Compound, Symmetry, System, measured, Method, Remark, Result
CoRuTa2, P4/mmm, "(110) face, thickness t = 4.3 Å", -, DFT (PBEsol), -, specific surface energy 2.4 J/m^2
cubic strontium disilicide, -, "As incorporated on the Si sublattice (As_Si), 1/16 substitution", -, DFT (PBE), doubtful: it includes the strain energy of another functional's geometry, substitution energy -0.1 eV
Al6In2CdSr3Sb3, P31m, -, -, LAK, -, "near-Fermi-level density of states (DOS, window half-width ≈ 0.4 eV) 0.243 states/eV per atom"
Bi2Te3, R-3m, "sheet, 1 layer", Bi2Te3 (R-3m): electron affinity = 5.2 eV, PBE+D3, -, CBM depth below vacuum 4.2 eV
AgPS3, C2/m, "(110) face, thickness t = 22.6 Å", -, SevenNet-0 (machine-learned potential), -, specific surface energy 0.0 J/m^2
Sn3STe2, P-3m1, "As substituting for Te, 1 in 8", -, DFT (PBEsol), -, computed energy separation between the highest filled and lowest empty states 0.000 eV
ordered GaP0.8As0.2, Cm, -, -, DFT (PBEsol), -, lattice constant a 12.85 angstrom; b 3.876 angstrom; c 9.493 angstrom
AlSc5N6, C2/m, -, -, DFT (PBE), -, lattice constant a 13.74 angstrom; b 3.148 angstrom; c 6.285 angstrom; density ρ 4.214 g/cm³; average nearest-neighbor distance ⟨d_NN⟩ 2.192 angstrom; interaxial angle β in the conventional cell 103.2 degrees
Se (elemental selenium), Pbam, -, Se (grey selenium): band gap = 1.8 eV (300 K), r²SCAN+D4, -, computed bandgap 0.0 eV
wurtzite gallium mononitride, P6_3mc, "neutral interstitial H (H_i), supercell of 36 atoms", undoped GaN (P63mc): band gap = 3.4 eV (bulk), DFT (PBEsol), -, computed largest eigenvalue gap in the neighborhood of the Fermi level 1.818 eV; computed energy separation between the highest filled and lowest empty states 0.000 eV
Al4Cu2CoIr, Cmm2, "Pd incorporated on the Cu sublattice (Pd_Cu), 1/8 substitution", -, DFT-LDA, doubtful: it includes the strain energy of another functional's geometry, substitution energy -1.1 eV
Nb2CN, P4/mmm, "(110) surface, 4.4 Å film", -, DFT (PBE), -, vacuum work function 3.3 eV
ZrSeTe, -, "2D sheet, with -2% equibiaxial strain applied in the sheet plane", -, DFT (PBE), -, "near-Fermi-level density of states (DOS, window half-width ≈ 0.4 eV) 0.273 states/eV per atom"
rocksalt baria, -, "(110) face, thickness t = 9.9 Å", BaO (Fm-3m): ionisation energy = 5 eV (photoemission threshold), DFT (PBE), -, VBM depth below vacuum 2.6 eV
MoSeTe, Pmma, -, -, PET-OMAD-S+D3(BJ) (machine-learned potential), -, softest optical mode frequency at q = 0 (negative if unstable) 31.01 cm^-1
orthorhombic barium dichloride, Pnma, -, "refractive index = 1.73 (α, at 589 nm)", DFT (PBEsol), -, mean electronic dielectric constant ε_∞ 3.386; polarization-averaged long-wavelength refractive index 1.840
Ag, Fm-3m, "(111) surface, 21.5 Å film", -, DFT (PBEsol), doubtful: the differences between the cells may be largely numerical noise or rounding, "near-Fermi-level density of states (DOS, window half-width ≈ 0.2 eV) 0.294 states/eV per atom"
TiPtSi, Pnma, "neutral Pt-on-Si antisite, 24-atom cell, from the pure elements", -, r²SCAN+SOC, doubtful: it includes the strain energy of another functional's geometry, ΔE_f 2.0 eV
HgCd2S3, P3m1, "neutral Cd-site vacancy (V_Cd) (site 1 of 4), supercell size: 36 atoms, reference: pure elements", -, DFT (PBE), doubtful: it includes the strain energy of another functional's geometry, ΔE_f 3.4 eV
MgSe2O5 (magnesium diselenite), Pbcn, "neutral Mg interstitial (Mg_i), supercell size: 32 atoms, reference: pure elements", -, DFT (PBE), doubtful: it includes the strain energy of another functional's geometry, ΔE_f -2.2 eV
PdTiSi, F-43m, -, -, HSE03, -, computed bandgap 1.0 eV
Rh2O3, R-3c, -, "Rh2O3 (III, Pbca): band gap = 1.2 eV", PBE0@PBE, -, computed smallest valence-to-conduction band gap at the same k-point 2.925 eV
β-Ge3N4, P63/m, "(0001) surface, 4.6 Å film", -, DFT (PBE), doubtful: it includes the strain energy of another functional's geometry, specific surface energy 2.0 J/m^2
AlPd2, Pnma, "(010) face, thickness t = 4.1 Å", -, SevenNet-0 (machine-learned potential), -, specific surface energy 1.5 J/m^2